Computed values

r2SCAN+rVV10 predicts that a neutral Zr vacancy (V<sub>Zr</sub>) in MoZrSeTe<sub>3</sub> (P3m1) (24-atom simulation cell) has an average outward displacement of the defect's nearest neighbors of 0.101 Å and a largest displacement of a host atom of 1.529 Å.
r2SCAN predicts that a neutral Zr vacancy (site 1 of 5) in Hf2Zr5C3N4 (Cm) (42-atom cell) has an average outward displacement of the defect's nearest neighbors of 0.123 Å and a largest displacement of a host atom of 0.132 Å.
HSE06 gives a neutral Ga vacancy (V<sub>Ga</sub>) (site 3 of 3) in Ga<sub>3</sub>In<sub>3</sub>Sc<sub>2</sub>N<sub>8</sub> (Cm) (32-atom simulation cell) (remark: doubtful: the cell, or its vacuum, may be too small for this result) an average outward displacement of the defect's nearest neighbors of 0.595 Å and a largest displacement of a host atom of 1.046 Å.
HSE06 gives a neutral Te vacancy (site 3 of 3) in Pb4SnSe2Te3 (Imm2) (30-atom cell) an average outward displacement of the defect's nearest neighbors of -0.147 Å and a largest displacement of a host atom of 0.462 Å.
r2SCAN+D3(BJ) gives a neutral S vacancy (V<sub>S</sub>) (site 2 of 4) in NbHf<sub>3</sub>S<sub>8</sub> (P-3m1) (36-atom simulation cell) an average outward displacement of the defect's nearest neighbors of 0.400 Å and a largest displacement of a host atom of 0.432 Å.
r2SCAN predicts that a neutral C vacancy (next to 3 Hf and 3 Mo) in Hf2Mo2C3 (P-1) (35-atom cell) has an average outward displacement of the defect's nearest neighbors of 0.043 Å and a largest displacement of a host atom of 0.077 Å.
r2SCAN gives a neutral In-on-Sc antisite (In<sub>Sc</sub>) (site 2 of 2) in Al<sub>2</sub>InScN<sub>4</sub> (P3m1) (48-atom simulation cell) an average outward displacement of the defect's nearest neighbors of 0.063 Å and a largest displacement of a host atom of 0.070 Å.
r2SCAN gives a neutral La vacancy (V<sub>La</sub>) (next to 3 Pt and 4 Zn) in ZnPt<sub>3</sub>La<sub>4</sub> (Pmm2) (32-atom simulation cell) an average outward displacement of the defect's nearest neighbors of -0.040 Å and a largest displacement of a host atom of 0.379 Å.